{"formula": "WCo2Ir", "sg": "Cmcm", "xc": "DFT-r2SCAN", "density [g/cm³]": 16.27, "energy above competing phases [meV/atom]": 51, "cohesive energy [eV/atom]": 6.22, "states at Fermi level [per eV per atom]": 0.48}
{"formula": "triclinic CaLi4Mg2N6Si2", "sg": "P-1", "xc": "HSEsol", "net moment [μB per atom]": 0.0}
{"formula": "monoclinic As7Ba8Cu4O32P", "sg": "Pm", "xc": "r2SCAN+U", "volume [Å³ per atom]": 17}
{"formula": "orthorhombic Ga2Se4Sr", "sg": "Cccm", "case": "(011) surface plane", "xc": "r2SCAN+rVV10", "surface energy [J/m²]": 0.4}
{"formula": "tetragonal Co2Mn2PdSb2", "sg": "P-4m2", "xc": "DFT-r2SCAN", "energy of formation [eV per atom]": -0.2}
{"formula": "monoclinic Ca2FeGaO6", "sg": "P21/c", "xc": "r2SCAN+rVV10", "net moment [μB per atom]": 0.0}
{"formula": "cubic FeHfTe", "sg": "F-43m", "case": "(110) surface plane", "xc": "r2SCAN+rVV10", "semilocal ionisation energy [eV]": 3.84, "semilocal electron affinity [eV]": 2.44}
{"formula": "orthorhombic Al2LaO6Sm", "sg": "Pmn21", "xc": "DFT-r2SCAN", "volume [Å³ per atom]": 11}
{"formula": "orthorhombic B2TaW", "sg": "Amm2", "case": "(111) surface plane", "xc": "DFT-r2SCAN", "remark": "on the TaB side of (111), next to Ta and W", "barrier to splitting gaseous N2 in r2SCAN [eV]": 0.50}
{"formula": "orthorhombic Cd14GeTe16", "sg": "Pmm2", "case": "(010) surface plane", "xc": "r2SCAN+rVV10", "remark": "perhaps lowered by a distortion", "surface energy [J/m²]": 0.4}
{"formula": "orthorhombic GeHf", "sg": "Pnma", "case": "(410) surface plane", "xc": "the study of adsorption in HSE06+D4 (starting from r2SCAN's structures)", "adsorption energy of H by HSE06+D4 [eV]": -0.38, "adsorption energy of N by HSE06+D4 [eV]": -0.85, "adsorption energy of H less that of N by HSE06+D4 [eV]": 0.47}
{"formula": "tetragonal AgClIr2P2", "sg": "P4/nmm", "xc": "DFT-r2SCAN", "shear modulus [GPa]": 25, "Young's modulus [GPa]": 64}
{"formula": "sarcopside-type Ni3(PO4)2", "sg": "P21/c", "case": "(100) surface", "xc": "r2SCAN+U", "surface energy [J/m²]": 0.6}
{"formula": "orthorhombic O4ScSrY", "sg": "Pnma", "xc": "a fit to the RPA's screening (on r2SCAN's bands)", "inverse range of the screening [Å⁻¹]": 1.43}
{"formula": "ZnAl4P2Se4", "sg": "C222", "xc": "DFT-HSE06", "calculated least direct gap [eV]": 2.89, "calculated band gap with spin-orbit coupling [eV]": 2.72}
{"formula": "tetragonal O6PbSn2", "sg": "P42/mnm", "case": "(110) surface plane", "xc": "DFT-r2SCAN", "surface energy [J/m²]": 1.2}
{"formula": "rhombohedral NOZr6", "sg": "R32", "xc": "DFT-r2SCAN", "energy of formation [eV per atom]": -1.3}
{"formula": "tetragonal Ag2O5Si2", "sg": "I4/mcm", "xc": "DFT-HSE06", "calculated least direct gap [eV]": 3.07}
{"formula": "MnSb2O4", "sg": "P42/mbc", "case": "neutral O vacancy", "xc": "r2SCAN+U", "change of the net moment by a vacancy [μB]": 0.00}
{"formula": "monoclinic Cr2GeO5", "sg": "C2/c", "xc": "DFT-r2SCAN", "density [g/cm³]": 5.44, "energy above competing phases [meV/atom]": 50, "cohesive energy [eV/atom]": 5.29}
{"formula": "triclinic Mg3Te12TlZn8", "sg": "P1", "xc": "HSEsol", "energy of formation [eV per atom]": -0.6}
{"formula": "tetragonal AsSc4Se3", "sg": "I4/mmm", "xc": "r2SCAN+rVV10", "net moment [μB per atom]": 0.0}
{"formula": "rhombohedral Pd27Sn25Ti26", "sg": "R3", "xc": "DFT-r2SCAN", "energy of formation [eV per atom]": -0.6}
{"formula": "cubic Dy2Ge2O7", "xc": "DFT-r2SCAN", "energy of formation [eV per atom]": -2.9}